The neutral point defect Cs$_{\mathrm{i}}$ in MoCs$_2$F$_5$ (space group #123) (32-atom cell, μ$_i$ = μ$_i$(pure element)) was studied in DFT-PBEsol, where its ΔE$_f$ equals 0.6 eV. The neutral point defect Li$_{\mathrm{i}}$ in Fr$_2$GeAs$_2$ (space group #15) (30-atom cell, μ$_i$ = μ$_i$(pure element)) was studied in PET-MAD-S 1.6 (machine-learned potential), where its ΔE$_f$ equals 0.1 eV. The neutral point defect O$_{\mathrm{i}}$ in AgHS (space group #12) (24-atom cell, μ$_i$ = μ$_i$(pure element)) was studied in SCAN (remark: doubtful: it includes the strain energy of another functional's geometry), where its ΔE$_f$ equals -0.8 eV. The neutral point defect B$_{\mathrm{C}}$ (site 2 of 2) in YLaBC$_2$ (space group #107) (25-atom cell, μ$_i$ = μ$_i$(pure element)) was studied in r2SCAN+SOC, where its ΔE$_f$ equals 0.5 eV. Within optB86b-vdW, a neutral Si-on-Sn antisite in Si4Ge3Sn (space group Amm2) (32-atom cell, from the pure elements) (remark: doubtful: it includes the strain energy of another functional's geometry) is found to have a ΔE$_f$ of -0.7 eV. A neutral Cd-on-Te antisite (next to 3 Cd and 3 Pb) in Pb3CdTe4 (space group R-3m) (32-atom cell, from the pure elements) was studied in DFT-HSE06 (remark: doubtful: it includes the strain energy of another functional's geometry), where its ΔE$_f$ equals 2.3 eV. Within r2SCAN+SOC, the neutral point defect V$_{\mathrm{P}}$ (next to 3 As, 3 Nb and 2 Ta) in Nb$_2$Ta$_2$As$_5$P$_3$ (space group #8) (36-atom cell, μ$_i$ = μ$_i$(pure element)) (remark: doubtful: it includes the strain energy of another functional's geometry) is found to have a ΔE$_f$ of 2.7 eV. The neutral point defect V$_{\mathrm{Ir}}$ (site 1 of 3) in Ir$_4$Y$_2$GeSi$_3$ (space group #115) (30-atom cell, μ$_i$ = μ$_i$(pure element)) was studied in PET-OMat-S (machine-learned potential), where its ΔE$_f$ equals 2.5 eV. Within SevenNet-0 (machine-learned potential), a neutral N interstitial in Pt2Cu3 (space group Pm) (30-atom cell, Cu-rich) is found to have a ΔE$_f$ of 1.7 eV. Within r2SCAN+rVV10, the neutral point defect Ga$_{\mathrm{Sc}}$ (13-fold site) in Ga$_2$NiSc$_6$ (space group #189) (27-atom cell, μ$_i$ = μ$_i$(pure element)) is found to have a ΔE$_f$ of 0.5 eV. A neutral O vacancy (site 1 of 3) in ZnO (space group R3m) (24-atom cell, O-rich) was studied in r2SCAN+D3(BJ), where its ΔE$_f$ equals 4.3 eV. Within r2SCAN+SOC, the neutral point defect V$_{\mathrm{Si}}$ (site 1 of 3) in WNb$_2$Si$_3$C$_6$ (space group #156) (48-atom cell, μ$_i$ = μ$_i$(pure element)) (remark: doubtful: it includes the strain energy of another functional's geometry) is found to have a ΔE$_f$ of 5.7 eV. Within DFT (LDA), the neutral point defect Vac$_{\mathrm{Te}}$ (site 9 of 10) in Pd$_3$VHfTe$_{10}$ (space group #1) (30-atom cell, μ$_i$ = μ$_i$(pure element)) (remark: doubtful: it includes the strain energy of another functional's geometry) is found to have a ΔE$_f$ of 1.7 eV. A neutral B interstitial in Y2TaPd9 (space group P4/mmm) (24-atom cell, from the pure elements) was studied in DFT-PBEsol, where its ΔE$_f$ equals 0.2 eV. Within DFT-r2SCAN, the neutral point defect Ga$_{\mathrm{Al}}$ in Al$_2$Ga$_3$InP$_6$ (space group #21) (24-atom cell, μ$_i$ = μ$_i$(pure element)) is found to have a ΔE$_f$ of 0.5 eV. Within DFT-r2SCAN, a neutral Al-on-Fe antisite in FeCo3Al2 (space group P4/mmm) (24-atom cell, from the pure elements) is found to have a ΔE$_f$ of -0.5 eV. Within DFT-PBEsol, the neutral point defect V$_{\mathrm{Pt}}$ (next to 6 Cu and 6 Pt) in Cu$_2$Pt$_3$ (space group #83) (platinum-rich, 30 atoms/cell) is found to have a ΔE$_f$ of 1.5 eV. Within DFT-HSE06, the neutral point defect Pt$_{\mathrm{Pd}}$ in AgPdPt$_2$Sc$_4$ (space group #166) (32-atom cell, μ$_i$ = μ$_i$(pure element)) (remark: doubtful: it includes the strain energy of another functional's geometry) is found to have a ΔE$_f$ of -0.6 eV. Within DFT-r2SCAN, the neutral point defect V$_{\mathrm{Pd}}$ (site 4 of 4) in Pd$_9$NbTi$_2$ (space group #123) (48-atom cell, μ$_i$ = μ$_i$(pure element)) is found to have a ΔE$_f$ of 2.1 eV. Within HSE06+D3(BJ), a neutral Te-on-Se antisite (site 4 of 9) in HfPt4Se9Te (space group P3m1) (45-atom cell, from the pure elements) (remark: doubtful: it includes the strain energy of another functional's geometry) is found to have a ΔE$_f$ of 0.0 eV. The neutral point defect Vac$_{\mathrm{Pd}}$ (site 3 of 4) in Zn$_2$Pd$_9$V (space group #123) (48-atom cell, μ$_i$ = μ$_i$(pure element)) was studied in DFT-PBEsol, where its ΔE$_f$ equals 1.5 eV. The neutral point defect V$_{\mathrm{In}}$ in In$_2$SbBi (space group #122) (32-atom cell, μ$_i$ = μ$_i$(pure element)) was studied in TPSS (remark: doubtful: it includes the strain energy of another functional's geometry), where its ΔE$_f$ equals 1.3 eV. The neutral point defect Mo$_{\mathrm{Rh}}$ in RhIrMo$_2$ (space group #25) (32-atom cell, μ$_i$ = μ$_i$(pure element)) was studied in PET-OMat-S (machine-learned potential), where its ΔE$_f$ equals 1.3 eV. The neutral point defect V$_{\mathrm{Y}}$ in WCoYNaO$_6$ (space group #4) (40-atom cell, μ$_i$ = μ$_i$(pure element)) was studied in DFT (LDA) (remark: doubtful: it includes the strain energy of another functional's geometry), where its ΔE$_f$ equals 10.0 eV. The neutral point defect V$_{\mathrm{Ba}}$ in FeLaBa$_2$O$_6$ (space group #225) (30-atom cell, μ$_i$ = μ$_i$(pure element)) was studied in DFT-HSE06 (remark: not the ground state; doubtful: it includes the strain energy of another functional's geometry), where its ΔE$_f$ equals 9.4 eV. Within r2SCAN+SOC, the neutral point defect V$_{\mathrm{Ag}}$ (4-fold site) in Bi$_4$Ag$_3$MgSr$_2$ (space group #115) (30-atom cell, μ$_i$ = μ$_i$(pure element)) (remark: doubtful: it includes the strain energy of another functional's geometry) is found to have a ΔE$_f$ of -0.3 eV. The neutral point defect Al$_{\mathrm{Mg}}$ (site 2 of 2) in AlAg$_{12}$Mg$_3$ (space group #123) (32-atom cell, μ$_i$ = μ$_i$(pure element)) was studied in DFT-HSE06 (remark: doubtful: it includes the strain energy of another functional's geometry), where its ΔE$_f$ equals 0.4 eV. A neutral native Se interstitial in Ge6SSeTe4 (space group Pm) (24-atom cell, from the pure elements) was studied in PET-OMAD-S (machine-learned potential), where its ΔE$_f$ equals 1.0 eV. Within rVV10, a neutral Ga vacancy (site 3 of 4) in Ga4TeSe3 (space group Pmn21) (32-atom cell, from the pure elements) (remark: doubtful) is found to have a ΔE$_f$ of 2.1 eV. A neutral F vacancy (3-fold site) in BaLaF5 (space group C2/c) (28-atom cell, from the pure elements) was studied in DFT-r2SCAN, where its ΔE$_f$ equals 6.7 eV. The neutral point defect Al$_{\mathrm{B}}$ (next to 3 N) in Al$_3$B$_3$N$_5$P (space group #8) (36-atom cell, μ$_i$ = μ$_i$(pure element)) was studied in rev-vdW-DF2 (remark: doubtful: the cells may differ in a second way, such as a distortion that only some of them made, so their differences needn't come from the stated change), where its ΔE$_f$ equals -2.4 eV. Within AM05, the neutral point defect Ba$_{\mathrm{i}}$ in PbTi$_2$Ba$_3$O$_9$ (space group #164) (30-atom cell, μ$_i$ = μ$_i$(pure element)) (remark: doubtful: it includes the strain energy of another functional's geometry) is found to have a ΔE$_f$ of 4.3 eV.